Computed values

When SiSe2 (110) with a HfB2 (10-11) overlayer is calculated with r2SCAN+rVV10 (remark: this method failed a lab check: work of separation), the ideal work of separation (W_sep) is 0.67 J/m^2.
When K2PtCl6 (100) with an IrO2 (110) overlayer is calculated with r2SCAN+rVV10 (remark: this method failed a lab check: work of separation), the ideal work of separation (W_sep) is 0.71 J/m^2.
We ran r2SCAN+rVV10 on LaInO3 (100) with a HoS (100) overlayer (remark: this method failed a lab check: work of separation) and found that its ideal work of separation (W_sep) is 1.83 J/m^2.
When ZrSi2 (021) with a MgAu (110) overlayer is calculated with r2SCAN+rVV10, the ideal work of separation (W_sep) is 1.92 J/m^2, the shortest interfacial contact distance is 2.44 Å and the contact potential is -0.70 eV.